monoclinic BaNiSe₂O₆ in C2/c, no. 15 by r2SCAN+U => mean Bader basin volume (Ba) 25.0 Å³, mean Bader basin volume (Ni) 10.3 Å³, mean Bader basin volume (Se) 14.7 Å³, mean Bader basin volume (O) 15.9 Å³
monoclinic Bi₂Sc₃Te in C2/m, no. 12 by r2SCAN+rVV10 => mean Bader basin volume (Sc) 12.7 Å³, mean Bader basin volume (Bi) 40.3 Å³, mean Bader basin volume (Te) 39.0 Å³
rhombohedral IrO₃ in R3̄c, no. 167 by r²SCAN => mean Bader basin volume (Ir) 10.5 Å³, mean Bader basin volume (O) 10.7 Å³
cubic Pb₂Rb₂O₃ in I2₁3, no. 199 by r²SCAN => mean Bader basin volume (Rb) 26.6 Å³, mean Bader basin volume (Pb) 31.8 Å³, mean Bader basin volume (O) 17.2 Å³
monoclinic Bi₅Ca₂Sr₅ in C2/m, no. 12 by r2SCAN+rVV10 => mean Bader basin volume (Sr) 23.6 Å³, mean Bader basin volume (Ca) 17.7 Å³, mean Bader basin volume (Bi) 64.6 Å³
orthorhombic GaY₃ in Immm, no. 71 by r²SCAN => mean Bader basin volume (Y) 23.1 Å³, mean Bader basin volume (Ga) 36.8 Å³
Ca2CoSi in Fmm2 by r2SCAN+rVV10 => mean Bader basin volume (Ca) 25.1 Å³, mean Bader basin volume (Co) 27.6 Å³, mean Bader basin volume (Si) 25.2 Å³
CsCl-type PuRu in Pm-3m by r²SCAN => mean Bader basin volume (Pu) 19.0 Å³, mean Bader basin volume (Ru) 20.2 Å³
trigonal Ga₂Rh₃Sc in P3̄m1, no. 164 by r²SCAN => mean Bader basin volume (Sc) 9.2 Å³, mean Bader basin volume (Rh) 17.7 Å³, mean Bader basin volume (Ga) 12.0 Å³
tetragonal SnIn₂Mg in P4/mmm, no. 123 by r²SCAN => mean Bader basin volume (Mg) 8.4 Å³, mean Bader basin volume (In) 28.0 Å³, mean Bader basin volume (Sn) 34.5 Å³
orthorhombic Bi₅La₄Sr in Immm, no. 71 by r2SCAN+rVV10 => mean Bader basin volume (Sr) 21.1 Å³, mean Bader basin volume (La) 25.4 Å³, mean Bader basin volume (Bi) 49.1 Å³
Li2TaVSe4 in P-6m2 by r²SCAN => mean Bader basin volume (Li) 3.6 Å³, mean Bader basin volume (Ta) 15.0 Å³, mean Bader basin volume (V) 10.9 Å³, mean Bader basin volume (Se) 27.6 Å³
C23H24Cl2CoN5O2P in P1 by r2SCAN+rVV10 => mean Bader basin volume (N) 12.5 Å³, mean Bader basin volume (H) 6.2 Å³, mean Bader basin volume (Co) 11.3 Å³, mean Bader basin volume (C) 10.8 Å³, mean Bader basin volume (P) 4.3 Å³, mean Bader basin volume (O) 18.6 Å³
rhombohedral Y₂P in R3̄m, no. 166 by r2SCAN+rVV10 => mean Bader basin volume (Y) 25.1 Å³, mean Bader basin volume (P) 32.1 Å³
orthorhombic ZnLa₂Te in Cmcm, no. 63 by r2SCAN+rVV10 => mean Bader basin volume (La) 26.7 Å³, mean Bader basin volume (Zn) 30.3 Å³, mean Bader basin volume (Te) 40.9 Å³
tetragonal Cu₂BaGe₂ in I4/mmm, no. 139 by r²SCAN => mean Bader basin volume (Ba) 24.5 Å³, mean Bader basin volume (Cu) 15.8 Å³, mean Bader basin volume (Ge) 22.2 Å³
orthorhombic Mn₆ScGe₆ in Immm, no. 71 by r²SCAN => mean Bader basin volume (Sc) 10.9 Å³, mean Bader basin volume (Mn) 11.6 Å³, mean Bader basin volume (Ge) 17.2 Å³
tetragonal GaCoMgO₄ in P4₁22, no. 91 by r2SCAN+U => mean Bader basin volume (Mg) 4.3 Å³, mean Bader basin volume (Co) 7.1 Å³, mean Bader basin volume (Ga) 8.7 Å³, mean Bader basin volume (O) 11.8 Å³
monoclinic CsH₂Br₃ in C2/c, no. 15 by r2SCAN+rVV10 => mean Bader basin volume (Cs) 38.3 Å³, mean Bader basin volume (H) 4.2 Å³, mean Bader basin volume (Br) 38.7 Å³
trigonal IrPtRbO₆ in P312, no. 149 by r²SCAN => mean Bader basin volume (Rb) 27.5 Å³, mean Bader basin volume (Pt) 12.4 Å³, mean Bader basin volume (Ir) 11.0 Å³, mean Bader basin volume (O) 15.1 Å³
rhombohedral GaInRh₂Sc₄ in R3̄m, no. 166 by r²SCAN => mean Bader basin volume (Sc) 11.2 Å³, mean Bader basin volume (Rh) 27.4 Å³, mean Bader basin volume (In) 25.3 Å³, mean Bader basin volume (Ga) 23.2 Å³
orthorhombic Zn₂CoZr in Pmmn, no. 59 by r²SCAN => mean Bader basin volume (Zr) 14.7 Å³, mean Bader basin volume (Co) 16.5 Å³, mean Bader basin volume (Zn) 14.9 Å³
Tl2GaTiCl6 in P-1 by r2SCAN+U+rVV10 => mean Bader basin volume (Tl) 32.0 Å³, mean Bader basin volume (Ga) 21.6 Å³, mean Bader basin volume (Ti) 9.5 Å³, mean Bader basin volume (Cl) 29.3 Å³
YIr3P in I4mm by r²SCAN => mean Bader basin volume (Y) 13.7 Å³, mean Bader basin volume (Ir) 18.9 Å³, mean Bader basin volume (P) 12.5 Å³
MgMnSe2 in R-3m by r²SCAN => mean Bader basin volume (Mg) 6.1 Å³, mean Bader basin volume (Mn) 12.5 Å³, mean Bader basin volume (Se) 31.5 Å³
monoclinic Sc₆CSe₃ in P2₁/c, no. 14 by r²SCAN => mean Bader basin volume (Sc) 13.6 Å³, mean Bader basin volume (C) 22.6 Å³, mean Bader basin volume (Se) 29.2 Å³
trigonal In₂Sc₄CN in P3̄m1, no. 164 by r²SCAN => mean Bader basin volume (Sc) 11.1 Å³, mean Bader basin volume (In) 32.5 Å³, mean Bader basin volume (C) 17.5 Å³, mean Bader basin volume (N) 15.5 Å³
monoclinic YI₄ in C2/m, no. 12 by r2SCAN+rVV10 => mean Bader basin volume (Y) 15.8 Å³, mean Bader basin volume (I) 50.6 Å³
monoclinic Pt₈NbTa₂ in C2/m, no. 12 by r²SCAN => mean Bader basin volume (Ta) 11.8 Å³, mean Bader basin volume (Nb) 11.8 Å³, mean Bader basin volume (Pt) 17.4 Å³
orthorhombic PdSr₂O₃ in Immm, no. 71 by r²SCAN => mean Bader basin volume (Sr) 16.3 Å³, mean Bader basin volume (Pd) 16.4 Å³, mean Bader basin volume (O) 13.8 Å³
orthorhombic CoZr₂ in Cmcm, no. 63 by r²SCAN => mean Bader basin volume (Zr) 17.4 Å³, mean Bader basin volume (Co) 21.8 Å³
Al2B24C in Pnn2 by r²SCAN => mean Bader basin volume (Al) 4.4 Å³, mean Bader basin volume (B) 7.5 Å³, mean Bader basin volume (C) 13.4 Å³